First-principles data

According to hybrid DFT (HSE06), the (100) surface of B5As3Sb2 (space group C2) (11.7 Å film) has an IP of 5.66 eV.
According to TASK, bromine-site iodine (site 2 of 3) in a sheet of AuAlClBr3 (substituted fraction x = 1/18) (remark: doubtful) has an IP of 7.10 eV.
According to hybrid DFT (HSE06), a (010) slab of double perovskite Sr2CeIrO6 (slab thickness = 5.8 Å) has an IP of 4.75 eV.
According to DFT (PBEsol), a (100) slab of tetragonal AuTlS2 (space group #127) (slab thickness = 7.4 Å) has an IP of 5.17 eV.
According to hybrid DFT (HSE06), a two-dimensional crystal of monoclinic Pb2HgO2Cl2 (space group #12) (2-layer slab) has an IP of 6.57 eV.
According to r2SCAN+D3(BJ), a two-dimensional crystal of trigonal ZrP2O6F2 (space group #164) (1L) has an IP of 8.30 eV.
According to DFT (r2SCAN), the (110) surface of Ga3PAs2 (space group Cmc21) (11.6 Å film) has an IP of 5.34 eV.
At the DFT (PBEsol) level, a sheet of WMo2S5Te (space group Cm) (3 layers) (remark: doubtful) shows an IP of 3.86 eV.
According to HSEsol, a (010) slab of monoclinic SrSbO2Cl (space group #11) (slab thickness = 4.2 Å) has an IP of 6.67 eV.
At the BEEF-vdW level, a (001) slab of monoclinic ordered Cd0.5Zn0.5GeO3 (space group #15) (slab thickness = 5.3 Å) shows an IP of 7.17 eV.
According to r2SCAN+rVV10, a neutral H vacancy (site 4 of 4) in a sheet of CuC3NH4I (40-atom cell) has an IP of 4.55 eV.
According to N12, a (100) slab of tetragonal ordered Ba0.5Ca0.5Te2 (space group #125) (slab thickness = 13.8 Å) has an IP of 4.15 eV.
At the hybrid DFT (HSE06) level, the (001) surface of CsBH4 (space group F-43m) (3.6 Å film) shows an IP of 7.13 eV.
According to TM, a (001) slab of orthorhombic Ca2PN3 (space group #64) (slab thickness = 16.8 Å) has an IP of 4.09 eV.
According to DFT-LDA, a sheet of YBiO2I2 (space group P4mm) (2 layers) (remark: doubtful) has an IP of 6.35 eV.
At the hybrid DFT (HSE06) level, a (100) slab of ST12 Ge (14.8 Å slab, dangling bonds saturated with H) shows an IP of 5.15 eV.
According to DFT (r2SCAN), a (100) slab of tetragonal Fr2MgF4 (space group #139) (slab thickness = 4.2 Å) has an IP of 6.47 eV.
According to DFT (r2SCAN), a two-dimensional crystal of BiSb3S3Te3 (remark: doubtful: this method may have relaxed the cell to another structure than the given one) has an IP of 5.48 eV.
At the DFT (PBEsol) level, a two-dimensional crystal of ordered MoS0.5Se0.5Te (remark: doubtful) shows an IP of 5.12 eV.
At the DFT (PBEsol) level, a (010) slab of monoclinic CsAsH2 (space group #8) (slab thickness = 5.9 Å) shows an IP of 3.55 eV.
According to hybrid DFT (HSE06), a slab cut parallel to the (010) plane of GaAl2N3 (approximately 14 Å thick, {110} in cubic notation, with scandium replacing the outermost aluminum) has an IP of 4.86 eV.
At the DFT-LDA level, a (010) slab of monoclinic Bi2Te2Se (space group #11) (slab thickness = 8.7 Å) (remark: doubtful: the cells may differ in a second way, such as a distortion that only some of them made, so their differences needn't come from the stated change) shows an IP of 5.39 eV.
At the r2SCAN+D3(BJ) level, a two-dimensional crystal of rhombohedral SrTl2O2 (space group #166) (2-layer slab) shows an IP of 5.21 eV.
At the hybrid DFT (HSE06) level, a (100) slab of monoclinic Ni4ZnO5 (space group #12) (slab thickness = 4.3 Å) (remark: not the ground state; doubtful) shows an IP of 7.58 eV.